Calculated properties

We ran DD-PBE0 on HSE06 geometries on interstitial H in diamond cubic Si (space group Fd-3m) (charge 0, spin 1/2, about D3d symmetry, nucleus: H with 2 Si at 1.62 Å, part of the defect, 1.62 Å from the atom with the most spin) (remark: this charge is never the stable one; probably depends on the cell's size) and found that its ¹H Fermi contact coupling is -30.8 MHz, its T(¹H) (A∥ = A_iso + 2T) is 9.20 MHz and its Voronoi atomic spin population ρ is 0.059 electrons.
When the H–H complex (H_i–H_i) in hafnium oxide (space group Pca2_1, no. 29) (charge +1, spin 1/2, about C1 symmetry, nucleus: H with 1 O at 1.04 Å and 2 Hf at 2.30 to 2.50 Å, part of the defect and with the most spin) is calculated with DD-PBE0 on HSE06 geometries (remark: this charge is never the stable one; the electron may be partly the host's own), the ¹H Fermi contact coupling is 47.2 MHz, the T(¹H) (A∥ = A_iso + 2T) is 21.4 MHz and the Voronoi atomic spin population ρ is 0.272 electrons.
We ran DD-PBE0 on HSE06 geometries on the Al–H complex (Al_Si–H_i) in sinoite (disilicon dinitride oxide) (charge -1, spin 1/2, about C1 symmetry, nucleus: H with 2 O at 2.39 to 2.46 Å and 2 N at 2.46 to 2.55 Å, part of the defect and with the most spin) (remark: this charge is never the stable one) and found that its ¹H Fermi contact coupling is 1412 MHz, its T(¹H) (A∥ = A_iso + 2T) is -0.91 MHz and its Voronoi atomic spin population ρ is 0.851 electrons.
We ran PBEsol on HSE06 geometries on Fe on Ga's site next to interstitial H in wurtzite GaN (space group P63mc) (charge +1, spin 5/2, about C3v symmetry, nucleus: H with 1 N at 1.01 Å and 1 Fe at 2.04 Å, part of the defect, 2.04 Å from the atom with the most spin) and found that its ¹H Fermi contact coupling is -1.35 MHz, its T(¹H) (A∥ = A_iso + 2T) is 8.42 MHz and its Voronoi atomic spin population ρ is 0.051 electrons.
We ran r²SCAN on HSE06 geometries on the F–H complex (F_i–H_i) in IGZO (space group P2/m, no. 10) (Ga and Zn ordered in rows, charge +1, spin 1/2, about C1 symmetry, nucleus: H with 1 O at 0.97 Å, part of the defect, 5.74 Å from the atom with the most spin) (remark: a lower, rearranged state exists) and found that its ¹H Fermi contact coupling is -0.15 MHz, its T(¹H) (A∥ = A_iso + 2T) is 0.84 MHz and its Voronoi atomic spin population ρ is 0.000 electrons.
When the Mg–H complex (Mg_Si–H_i) in 4H-silicon carbide (4H polytype, charge +1, spin 1, on the quasi-cubic site of Si, about Cs symmetry, nucleus: H with 1 C at 1.09 Å, part of the defect, 4.47 Å from the atom with the most spin) is calculated with r²SCAN on HSE06 geometries, the ¹H Fermi contact coupling is -2.07 MHz, the T(¹H) (A∥ = A_iso + 2T) is 0.72 MHz and the Voronoi atomic spin population ρ is 0.000 electrons.
We ran DD-PBE0 on HSE06 geometries on the vacancy–H complex (V_Si–H_i) in zinc-blende Si0.5Ge0.5 (an ordered alloy, charge 0, spin 1/2, about Cs symmetry, nucleus: H with 1 Ge at 1.54 Å, part of the defect, 2.82 Å from the atom with the most spin) and found that its ¹H Fermi contact coupling is 0.12 MHz, its T(¹H) (A∥ = A_iso + 2T) is 2.62 MHz and its Voronoi atomic spin population ρ is 0.036 electrons.
When interstitial H next to interstitial O in alpha-Al2O3 (space group R-3c) (charge 0, spin 1/2, about C1 symmetry, nucleus: H with 1 O at 1.00 Å, part of the defect, 2.29 Å from the atom with the most spin) is calculated with PBEsol on HSE06 geometries (remark: this charge is never the stable one), the ¹H Fermi contact coupling is -17.4 MHz, the T(¹H) (A∥ = A_iso + 2T) is 18.2 MHz and the Voronoi atomic spin population ρ is 0.015 electrons.
We ran PBEsol on HSE06 geometries on the vacancy–H complex (V_B–H_i) in h-boron nitride (space group P6_3/mmc, no. 194) (at the measured lattice, charge -1, spin 1/2, about C2v symmetry, nucleus: H with 1 N at 1.02 Å, part of the defect, 1.87 Å from the atom with the most spin) and found that its ¹H Fermi contact coupling is -0.08 MHz, its T(¹H) (A∥ = A_iso + 2T) is -7.86 MHz and its Voronoi atomic spin population ρ is 0.031 electrons.
When the F–H complex (F_i–H_i) in alpha-quartz silica (charge -1, spin 1/2, about C1 symmetry, nucleus: H with 1 Si at 2.18 Å and 3 O at 2.29 to 2.43 Å, part of the defect and with the most spin) is calculated with HSE06 (remark: this charge is never the stable one), the ¹H Fermi contact coupling is 1405 MHz, the T(¹H) (A∥ = A_iso + 2T) is 3.17 MHz, the Voronoi atomic spin population ρ is 0.814 electrons, the s contribution to the site's PAW-sphere spin magnetisation is 0.375 electrons and the p contribution to the site's PAW-sphere spin magnetisation is 0.001 electrons.
We ran DD-PBE0 on HSE06 geometries on interstitial H in alpha-quartz GeO2 (space group P3121) (charge 0, spin 1/2, about C1 symmetry, nucleus: H with 1 O at 0.98 Å, part of the defect, 2.82 Å from the atom with the most spin) (remark: this charge is never the stable one) and found that its ¹H Fermi contact coupling is 20.0 MHz, its T(¹H) (A∥ = A_iso + 2T) is 5.16 MHz and its Voronoi atomic spin population ρ is 0.016 electrons.